{"formula": "C12H8F2N2", "sg": "P21/c, #14", "xc": "r2SCAN+rVV10 shifted to the HSE06 gap", "refractive index n (λ → ∞)": 1.91, "ε∞": 3.64, "refractive index n (λ = 589 nm)": 2.03, "birefringence in the long-wavelength limit": 0.726, "birefringence value (Δn) at λ = 589 nm": 0.964, "energy at which direct absorption first reaches 1 per micrometre [eV]": 3.34}